First-principles data

compound	symmetry	method	remark	energy of mixing from HfGeSiN4 and HfZrSiN4 in the I212121 structure [meV/atom]
Hf2ZrGeSi2N8	C2	DFT (PBEsol)	doubtful: the cell and its end members may not have kept one structure	34.46